DFT results

compound & space group & system & method & density of states N(E) averaged over approximately E$_{F}$ ± 0.4 eV [states/eV per atom] \\
\hline
Au$_{4}$Si & No. 20 & Sn$_{Si}$ center, 1 of 6 replaced & vdW-DF-C09 & 0.170 \\